4H-SiC in P6_3mc, no. 186, complex formed by silicon-site arsenic and an interstitial nitrogen atom (As(Si)–N(i)), 4H, defect at Si(k), charge state +1 with S = 1/2, symmetry close to C1
functional: PBEsol on HSE06 geometries
total arsenic spin population: 0.01 electrons
total carbon spin population: 0.79 electrons
total nitrogen spin population: 0.09 electrons
total silicon spin population: 0.12 electrons

zinc-blende GaAs in F-43m, N on As's site next to a vacancy of Ga, charge -1, spin 1, about Cs symmetry
functional: DD-PBE0 on HSE06 geometries
total arsenic spin population: 1.66 electrons
total gallium spin population: 0.32 electrons
total nitrogen spin population: 0.03 electrons

diamond cubic Si in Fd-3m, no. 227, complex formed by an arsenic substitutional and a platinum substitutional (As(Si)–Pt(Si)), 0 charge state, S = 1/2, symmetry close to Cs
functional: r2SCAN on HSE06 geometries
total arsenic spin population: 0.01 electrons
total platinum spin population: 0.22 electrons
total silicon spin population: 0.77 electrons

α-quartz SiO2 in P3221, As on Si's site next to interstitial O, charge 0, spin 1/2, about C1 symmetry
functional: DFT-HSE06
total arsenic spin population: -0.02 electrons
total oxygen spin population: 1.02 electrons
total silicon spin population: 0.00 electrons

baddeleyite-type HfO2, hafnium-site arsenic (As(Hf)), charge state 0, total spin 1/2, approximate point group C1
functional: r2SCAN on HSE06 geometries
remark: this charge is never the stable one
total arsenic spin population: 0.33 electrons
total hafnium spin population: 0.02 electrons
total oxygen spin population: 0.65 electrons

monoclinic ZrO2 in P21/c, As on O's site, charge 0, spin 1/2, on the O site with 3 Zr at a mean 2.09 Å, about C1 symmetry
functional: DFT-HSE06
remark: this charge is never the stable one
total arsenic spin population: 0.56 electrons
total oxygen spin population: 0.31 electrons
total zirconium spin population: 0.12 electrons

β-Ga2O3, oxygen-site arsenic (As(O)), 0 charge state, spin-1/2, at the O site with 3 Ga neighbors at an average distance of 1.91 Å, near-Cs symmetry
functional: DFT-HSE06
remark: this charge is never the stable one
total arsenic spin population: 0.60 electrons
total gallium spin population: 0.10 electrons
total oxygen spin population: 0.29 electrons

β-Si3N4, silicon-site arsenic (As(Si)), 0 charge state, S = 1/2, symmetry close to Cs
functional: PBEsol on HSE06 geometries
remark: this charge is never the stable one
total arsenic spin population: 0.28 electrons
total nitrogen spin population: 0.61 electrons
total silicon spin population: 0.11 electrons